| crystal | symmetry | case | theory | remark | result |
|---|---|---|---|---|---|
| MnNi₃S₄ | P-43m, no. 215 | - | HSE06 hybrid DFT | - | near-Fermi-level density of states (DOS, window half-width ≈ 0.2 eV) 0.319 states/eV per atom |
| SrLaPt₂Ga₂ | P-3m1, no. 164 | - | r2SCAN+SOC | - | near-Fermi-level density of states (DOS, window half-width ≈ 0.2 eV) 0.573 states/eV per atom |
| TiPt₂Se₅Te | Cm, no. 8 | P = 1.5 GPa | DFT-LDA | - | near-Fermi-level density of states (DOS, window half-width ≈ 0.2 eV) 0.202 states/eV per atom |
| Ca2PdSn3 | Cm | - | vdW-DF3-opt1 | - | near-Fermi-level density of states (DOS, window half-width ≈ 0.2 eV) 0.443 states/eV per atom |
| Ti₂Mo | Cmcm, no. 63 | - | HSEsol+SOC | - | near-Fermi-level density of states (DOS, window half-width ≈ 0.2 eV) 0.769 states/eV per atom |
| Nb₃Ru₂Cu | P4/mmm, no. 123 | - | rev-vdW-DF2 | - | near-Fermi-level density of states (DOS, window half-width ≈ 0.2 eV) 0.974 states/eV per atom |
| BaPt | R-3m | - | LAK | doubtful | near-Fermi-level density of states (DOS, window half-width ≈ 0.2 eV) 0.723 states/eV per atom; average band velocity magnitude at E_F 2.462 10⁵ m/s |
| Ba₂ScTiO₆ | Fm-3m, no. 225 | - | DFT (PBEsol) | - | near-Fermi-level density of states (DOS, window half-width ≈ 0.2 eV) 0.684 states/eV per atom; G_Hill 83.66 GPa; Young's modulus (Voigt–Reuss–Hill average) 211.9 GPa; c11 277.4 GPa; c12 88.31 GPa; c44 77.10 GPa |